Simulation summary

* palladium selenide Pd5Se2 in C2/c: r²SCAN shortest interatomic distance 2.463 angstrom
* strontium rhenium oxide SrReO3 in C2/m: r²SCAN shortest interatomic distance 1.835 angstrom
* SrPt2In2 intermetallic in P2_1/m: r²SCAN shortest interatomic distance 2.669 angstrom
* SiGe2N4 in P2_1/m: r²SCAN shortest interatomic distance 1.726 angstrom
* NiPS in P2_1/c: r²SCAN shortest interatomic distance 2.144 angstrom
* cobalt aluminum silicide Co4Al5Si in C2/m: r²SCAN shortest interatomic distance 2.283 angstrom
* AuAg6Zn2 intermetallic in C2/m: r²SCAN shortest interatomic distance 2.635 angstrom
* W2Mo2Co intermetallic in Cm: r²SCAN shortest interatomic distance 2.652 angstrom
* rubidium magnesium manganese chloride RbMgMnCl6 in C2: HSE06 shortest interatomic distance 2.298 angstrom
* V3Mo8 in C2/m: r²SCAN shortest interatomic distance 2.666 angstrom
* Bi2AsS2 in C2/m: HSE06 shortest interatomic distance 2.424 angstrom
* lanthanum bismuth oxide LaBiO4 in C2/c: HSE06 shortest interatomic distance 2.014 angstrom
* sodium vanadium bromide Na3VBr6 in C2: r²SCAN shortest interatomic distance 2.565 angstrom
* magnesium cadmium zinc selenide MgCdZn2Se4 in Cm: HSE06 shortest interatomic distance 2.466 angstrom
* Ba4PoI4 in C2/m: r²SCAN shortest interatomic distance 3.439 angstrom
* YNiZn3 in P21/m: PBEsol shortest interatomic distance 2.369 angstrom
* In3Ga2P4Sb in Cm: HSE06 shortest interatomic distance 2.367 angstrom
* Ag3TeS3 in P2_1/m: r²SCAN shortest interatomic distance 2.445 angstrom
* Ag2Cu7 in C2/m: r²SCAN shortest interatomic distance 2.470 angstrom
* barium copper cadmium sulfide Ba2Cu2Cd2S5 in C2/m: HSE06 shortest interatomic distance 2.299 angstrom
* potassium beryllium oxide K2BeO2 in P2_1/c: PBEsol shortest interatomic distance 1.496 angstrom
* cesium thallium arsenide Cs2TlAs in P2_1/m: HSE06 shortest interatomic distance 2.946 angstrom
* MoAs2 in C2/m: r²SCAN shortest interatomic distance 2.439 angstrom
* Hg3Zn2Te5 in C2: HSE06 shortest interatomic distance 2.664 angstrom
* rubidium antimonide RbSb in P2_1/c: r²SCAN shortest interatomic distance 2.861 angstrom
* Ba8Pt3Pd2 intermetallic in C2/m: r²SCAN shortest interatomic distance 3.053 angstrom
* SrTaF7 in P21/m: HSE06 shortest interatomic distance 1.914 angstrom
* TaNi6Cu5 intermetallic in P2/m: r²SCAN shortest interatomic distance 2.454 angstrom
* Zr2N2O in C2/m: HSE06 shortest interatomic distance 2.062 angstrom
* strontium vanadium oxide SrVO3 in P2_1/m: HSE06 shortest interatomic distance 1.726 angstrom
* BaCoTe2O8 in C2/m: r²SCAN shortest interatomic distance 1.824 angstrom
* titanium chromium carbide Ti2Cr2C3 in C2/m, (001) slab, 14.4 Å slab: r²SCAN (remark: doubtful: the cells may be in different spin or electronic states, so their differences needn't come from the stated change) shortest interatomic distance 1.917 angstrom